Crystal; Case; Theory; Remark; Result
a free-standing (010) film of 6 cation layers cut from monoclinic (P21/c) Hf0.5Zr0.5O2; Hf and Zr in alternate planes, with 4 H2O taken up on each face per 27 Å² cell; r2SCAN+rVV10; "not checked against measurements; some molecules are loosely bound and turn easily; sensitive to the arrangement of H"; "change from the bulk in the spacing between cation layers 1 and 2 (counted from the face with the higher vacuum level) 0.3 %; change from the bulk in the spacing between cation layers 2 and 3 (counted from the face with the higher vacuum level) 0.1 %; change from the bulk in the spacing between cation layers 3 and 4 (counted from the face with the higher vacuum level) 0.0 %; change from the bulk in the spacing between cation layers 4 and 5 (counted from the face with the higher vacuum level) 0.1 %; change from the bulk in the spacing between cation layers 5 and 6 (counted from the face with the higher vacuum level) 0.3 %"
freestanding (001)-oriented monoclinic HfO2 (P21/c) thin film with a thickness of 7 cation layers; unpassivated; r2SCAN+rVV10; this method missed its lab check; "change from the bulk in the spacing between cation layers 1 and 2 (counted from the surface, mean of both faces) 1.6 %; change from the bulk in the spacing between cation layers 2 and 3 (counted from the surface, mean of both faces) 1.2 %; change from the bulk in the spacing between cation layers 3 and 4 (counted from the surface, mean of both faces) 0.8 %"
substrate-free ZrO2 film with a thickness of 8 cation layers, cut parallel to the (101) plane of the polar Pca21 crystal; polar along c, each face carrying 1 H2O per 37 Å² surface cell; r2SCAN+rVV10; "not checked against measurements; it may have no barrier to the lower form; only metastable"; "change from the bulk in the spacing between cation layers 1 and 2 (counted from the polarization's positive face) -15.9 %; change from the bulk in the spacing between cation layers 2 and 3 (counted from the polarization's positive face) 5.0 %; change from the bulk in the spacing between cation layers 3 and 4 (counted from the polarization's positive face) -1.0 %; change from the bulk in the spacing between cation layers 4 and 5 (counted from the polarization's positive face) 1.8 %; change from the bulk in the spacing between cation layers 5 and 6 (counted from the polarization's positive face) -0.1 %; change from the bulk in the spacing between cation layers 6 and 7 (counted from the polarization's positive face) 6.7 %"
free-standing α-Al2O3(01-12) slab (corundum, R-3c) with 5 cation layers; Miller indices referred to a 4.8 × 4.8 × 13.0 Å cell, clean surface; r2SCAN+rVV10; this method missed its lab check; "change from the bulk in the spacing between cation layers 1 and 2 (counted from the face with the higher vacuum level) -8.9 %; change from the bulk in the spacing between cation layers 2 and 3 (counted from the face with the higher vacuum level) 1.7 %; change from the bulk in the spacing between cation layers 3 and 4 (counted from the face with the higher vacuum level) 2.3 %; change from the bulk in the spacing between cation layers 4 and 5 (counted from the face with the higher vacuum level) -9.4 %"